Calculated properties

Q: What does optB88-vdW//r2SCAN+rVV10 give for MoO2Cl2 adsorbed on a full inhibitor layer of isopropanol (bound by iPrOH → C3H7O* + ½ H2; 5.0 per nm²) on clean (100)-oriented TiN surface (surface cell area 1.78 nm²) (remark: not checked against measurements; its electronic state is in doubt; the adsorbed precursor is ionized, so this holds only at about one per cell)?
A: The ΔE_ads for the molecularly adsorbed state (negative = stable) is -1.01 eV.

Q: What does RPBE//r2SCAN+rVV10 give for H2O adsorbed on a full inhibitor layer of butylamine (bound by BuNH2 → C4H10N* + ½ H2; 6.1 per nm²) on clean W(110) surface (surface cell area 1.48 nm²) (remark: r2SCAN+rVV10 missed its lab check on layers' densities and losses)?
A: The ΔE_ads for the molecularly adsorbed state (negative = stable) is 0.00 eV.

Task: estimate the rev-vdW-DF2//r2SCAN+rVV10 result for Mo(CO)6 adsorbed on α-cristobalite SiO2(101) with 4.9 Si-H per nm² (1.63 nm² cell) (remark: not checked against measurements).
Answer: ΔE_ads for the molecularly adsorbed state (negative = stable) -0.33 eV

Task: estimate the r2SCAN+rVV10 result for H2 adsorbed on amorphous HfO2 (6.7 OH nm⁻²) with co-adsorbed WCl4 and Cl from WCl5 dissociation (surface cell area 1.19 nm²) (remark: not checked against measurements; one patch of a glass that a learned potential made).
Answer: ΔE_ads for the molecularly adsorbed state (negative = stable) -0.06 eV